Q: What does r2SCAN give for CdPd₅FeMn in P4/mmm, #123?
A: The largest site-resolved magnetic moment is 4.23 μB, the net magnetization is 0.00 T, the unsigned degree of spin polarisation at EF is 0.00 % and the energetic preference for ferromagnetism over the lowest-lying alternative ordering is -15 meV per magnetic atom.